r2SCAN run on amorphous InGaZnO4 (cooled at 270 K/ps), Zn atom (bonded to 4 O; 3.79 Å from the defect) at an O vacancy holding two H (charge +2; as one H on metal and a hydroxyl; the missing O was bonded to 2 In and 2 Ga; nearest metals Ga at 1.8 Å, In at 2.0 Å, Ga at 2.4 Å, In at 2.6 Å and In at 3.7 Å) (remark: not checked against measurements; a learned potential made the glass; without the cell's charged background, about 0.2 eV higher per unit of positive charge; with the core hole its sign may differ) finished: initial-state Zn 1s binding-energy shift (relative to its element's mean in the defect-free film) = 0.23 eV, initial-state Zn 1s binding-energy shift (relative to the same atom without the defect) = 0.07 eV
r²SCAN+rVV10 run on one cesium atom on an unsupported, defect-free monolayer of 1H-WS2, at the lowest-energy site (remark: the spin state depends on the k-mesh) finished: Hirshfeld moment of Cs = 0.00 μB, net spin moment = 1 μB
r2SCAN run on HfSiO4 in I41/amd, vacancy of Hf next to interstitial H, charge -3, C1 symmetry finished: bond length H-O (at the defect) = 0.975 Å, distance H···O (to the nearest acceptor that the defect's H faces) = 2.188 Å, net spin moment = 0 μB
RPBE//rev-vdW-DF2 run on SiCl* on Co(0001), surface cell area 0.85 nm² (remark: not checked against measurements; the program warned about an electronic state) finished: mean formation energy per adsorbate (8.2 per nm², against SiH4(g), HCl(g) and H2(g)) = -1.25 eV